First-principles data

## GaAs (F-43m) with 6.25% of the Ga atoms replaced by Zr (1.4×10²¹ cm⁻³), periodic dopants in charge state q = 0, undoped lattice parameters from r2SCAN, w/o SOC
TASK on r²SCAN geometries results
remark: not checked against measurements
Zr character of the CBM: 0.2 %
CBM exchange splitting ΔEex (minority − majority): 0.026 eV